First-principles data

When tetragonal BiSr2Fr2As (P4mm) is calculated with r2SCAN+rVV10, the E_form is -0.9 eV per atom.
When Mo2GeB2 (Cmcm) is calculated with r2SCAN meta-GGA, the net spin moment is 0.0 μB/atom.
We ran evGW0 from PBE on rhombohedral Ca4PNCl2 (R-3m) and found that its lowest direct quasiparticle bandgap at the evGW₀ level is 2.53 eV.
When trigonal ScNaP2Se6 (P-31c) is calculated with G₀W₀@r2SCAN, the calculated E_g,dir − E_g (G0W0, no excitonic effects) is 0.01 eV.